Calculated properties

compound; space group; method; result
Cd5STeSe3; P1; Stillinger-Weber (force field); "modulus of rigidity (Hill average) 29.96 GPa; Hill-averaged Young's modulus 75.51 GPa; maximum zone-centre phonon frequency ω_max of the modelled cell 344.2 cm⁻¹; mixing enthalpy with respect to I-4 Cd5STe4 and I-4 Cd5SSe4 6.883 meV atom⁻¹; Hill-averaged Poisson ratio 0.260; longitudinal sound velocity v_l (polycrystalline) 4.051 km/s"
TiWNi2Zn2; P-3m1; SevenNet-0 (machine-learned potential); "modulus of rigidity (Hill average) 33.09 GPa; Hill-averaged Young's modulus 92.98 GPa; elastic modulus C11 217.4 GPa; elastic modulus C12 120.5 GPa; elastic modulus C13 131.6 GPa; elastic modulus C33 279.5 GPa"
Sn3TeSeI2; Cm; PET-OMAD-S (machine-learned potential); "modulus of rigidity (Hill average) 7.72 GPa; Hill-averaged Young's modulus 20.18 GPa; maximum zone-centre phonon frequency ω_max of the modelled cell 146.6 cm⁻¹; mixing enthalpy with respect to C2/m Sn3Se2I2 and C2/m Sn3Te2I2 2.166 meV atom⁻¹; Hill-averaged Poisson ratio 0.308; longitudinal sound velocity v_l (polycrystalline) 2.224 km/s"
Cd2Hg2SSeTe2; Amm2; Stillinger-Weber (force field); "modulus of rigidity (Hill average) 20.53 GPa; Hill-averaged Young's modulus 53.93 GPa; maximum zone-centre phonon frequency ω_max of the modelled cell 340.1 cm⁻¹; mixing enthalpy with respect to Amm2 Hg4SSeTe2 and Amm2 Cd4SSeTe2 -1.021 meV atom⁻¹; Hill-averaged Poisson ratio 0.314; longitudinal sound velocity v_l (polycrystalline) 3.315 km/s"
Cs2HOCl; P21/m; MACE-MPA-0 (machine-learned potential); "modulus of rigidity (Hill average) 5.63 GPa; Hill-averaged Young's modulus 14.67 GPa; Hill-averaged Poisson ratio 0.304; longitudinal sound velocity v_l (polycrystalline) 2.378 km/s; transverse wave speed c_T in a polycrystalline solid 1.261 km/s; θ_D^el 135.2 K"
Fr2RbBiH6; Fm-3m; PET-MAD-S 1.6 (machine-learned potential); "modulus of rigidity (Hill average) 10.41 GPa; Hill-averaged Young's modulus 26.10 GPa; elastic modulus C11 35.00 GPa; elastic modulus C12 9.01 GPa; elastic modulus C44 8.96 GPa; maximum zone-centre phonon frequency ω_max of the modelled cell 1276 cm⁻¹"
Cd5ZnTe4Se2; Cm; Stillinger-Weber (force field); "modulus of rigidity (Hill average) 23.31 GPa; Hill-averaged Young's modulus 60.24 GPa; maximum zone-centre phonon frequency ω_max of the modelled cell 287.4 cm⁻¹; Hill-averaged Poisson ratio 0.292; longitudinal sound velocity v_l (polycrystalline) 3.693 km/s; transverse wave speed c_T in a polycrystalline solid 2.001 km/s"
TaV2N3; P31m; PET-OMAD-S (machine-learned potential); "modulus of rigidity (Hill average) 48.07 GPa; Hill-averaged Young's modulus 134.7 GPa; elastic modulus C11 279.1 GPa; elastic modulus C12 187.1 GPa; elastic modulus C13 193.3 GPa; elastic modulus C33 337.3 GPa"
Zr2WC2; R3m; PET-OMat-S (machine-learned potential); "modulus of rigidity (Hill average) 114.7 GPa; Hill-averaged Young's modulus 290.6 GPa; elastic modulus C11 384.9 GPa; elastic modulus C12 106.1 GPa; elastic modulus C13 130.5 GPa; elastic modulus C33 364.5 GPa"
MgGePAs; R3m; PET-OMat-S (machine-learned potential); "modulus of rigidity (Hill average) 21.35 GPa; Hill-averaged Young's modulus 55.85 GPa; elastic modulus C11 82.39 GPa; elastic modulus C12 39.98 GPa; elastic modulus C13 25.44 GPa; elastic modulus C33 89.80 GPa"
Hg3ZnSe3Te; Pm; DFT-PBEsol; "modulus of rigidity (Hill average) 15.99 GPa; Hill-averaged Young's modulus 43.42 GPa; Hill-averaged Poisson ratio 0.358; longitudinal sound velocity v_l (polycrystalline) 3.098 km/s; transverse wave speed c_T in a polycrystalline solid 1.459 km/s; θ_D^el 160.0 K"
Ga3AlBP5; Imm2; PET-MAD-S 1.6 (machine-learned potential); "modulus of rigidity (Hill average) 61.53 GPa; Hill-averaged Young's modulus 150.9 GPa; Hill-averaged Poisson ratio 0.226; Vickers hardness (empirical model) 9.291 GPa; longitudinal sound velocity v_l (polycrystalline) 6.925 km/s; transverse wave speed c_T in a polycrystalline solid 4.121 km/s"
K4H2O2BrCl; Pm; SevenNet-l3i5 (machine-learned potential); "modulus of rigidity (Hill average) 5.51 GPa; Hill-averaged Young's modulus 14.67 GPa; Hill-averaged Poisson ratio 0.330; longitudinal sound velocity v_l (polycrystalline) 3.155 km/s; transverse wave speed c_T in a polycrystalline solid 1.588 km/s; θ_D^el 185.8 K"
Cu3TaS2Te2; Cmm2; DFT (r2SCAN); "modulus of rigidity (Hill average) 24.90 GPa; Hill-averaged Young's modulus 61.32 GPa; Hill-averaged Poisson ratio 0.231; longitudinal sound velocity v_l (polycrystalline) 3.421 km/s; transverse wave speed c_T in a polycrystalline solid 2.022 km/s"
BaSWO6; P3; PET-OMAD-S+D3(BJ) (machine-learned potential); "modulus of rigidity (Hill average) 20.43 GPa; Hill-averaged Young's modulus 53.99 GPa; elastic modulus C11 89.79 GPa; elastic modulus C12 58.17 GPa; elastic modulus C13 35.41 GPa; elastic modulus C33 50.68 GPa"
ZrTiNbN3; P312; PET-OMat-S (machine-learned potential); "modulus of rigidity (Hill average) 122.1 GPa; Hill-averaged Young's modulus 314.6 GPa; elastic modulus C11 386.2 GPa; elastic modulus C12 126.6 GPa; elastic modulus C13 191.5 GPa; elastic modulus C33 478.2 GPa"
Ca2Bi3; Immm; PET-OMat-S (machine-learned potential); "modulus of rigidity (Hill average) 15.49 GPa; Hill-averaged Young's modulus 40.88 GPa; Hill-averaged Poisson ratio 0.320; longitudinal sound velocity v_l (polycrystalline) 2.869 km/s; transverse wave speed c_T in a polycrystalline solid 1.477 km/s; θ_D^el 153.4 K"
CaLaNi2Si4; Amm2; SevenNet-l3i5 (machine-learned potential); "modulus of rigidity (Hill average) 40.74 GPa; Hill-averaged Young's modulus 108.0 GPa; Hill-averaged Poisson ratio 0.326; longitudinal sound velocity v_l (polycrystalline) 5.705 km/s; transverse wave speed c_T in a polycrystalline solid 2.902 km/s; θ_D^el 372.7 K"
Ba4PI2Br3; Cm; PET-OMat-S (machine-learned potential); "modulus of rigidity (Hill average) 6.92 GPa; Hill-averaged Young's modulus 17.41 GPa; maximum zone-centre phonon frequency ω_max of the modelled cell 192.2 cm⁻¹; Hill-averaged Poisson ratio 0.258; longitudinal sound velocity v_l (polycrystalline) 2.327 km/s; transverse wave speed c_T in a polycrystalline solid 1.330 km/s"
ZnHgC4N4Se3S; P1; DFT-PBEsol; "modulus of rigidity (Hill average) 3.39 GPa; Hill-averaged Young's modulus 8.74 GPa; Hill-averaged Poisson ratio 0.288; longitudinal sound velocity v_l (polycrystalline) 1.811 km/s; transverse wave speed c_T in a polycrystalline solid 0.988 km/s"
MgV2Rh3; P4/mmm; PET-OMat-S (machine-learned potential); "modulus of rigidity (Hill average) 70.48 GPa; Hill-averaged Young's modulus 183.1 GPa; elastic modulus C11 250.8 GPa; elastic modulus C12 86.78 GPa; elastic modulus C13 120.7 GPa; elastic modulus C33 210.4 GPa"
PdPt2Pb2; R-3m; PET-OMat-S (machine-learned potential); "modulus of rigidity (Hill average) 17.25 GPa; Hill-averaged Young's modulus 48.91 GPa; elastic modulus C11 116.1 GPa; elastic modulus C12 97.79 GPa; elastic modulus C13 83.85 GPa; elastic modulus C33 126.1 GPa"
Ga3AlN2P2; P3m1; hybrid DFT (HSE06); "modulus of rigidity (Hill average) 69.16 GPa; Hill-averaged Young's modulus 174.2 GPa; elastic modulus C11 211.5 GPa; elastic modulus C12 75.71 GPa; elastic modulus C13 60.37 GPa; elastic modulus C33 276.3 GPa"
ordered Mg0.8Hg0.2Te; R3m; MACE-MPA-0 (machine-learned potential); "modulus of rigidity (Hill average) 12.21 GPa; Hill-averaged Young's modulus 32.63 GPa; elastic modulus C11 53.57 GPa; elastic modulus C12 25.79 GPa; elastic modulus C13 21.15 GPa; elastic modulus C33 55.20 GPa"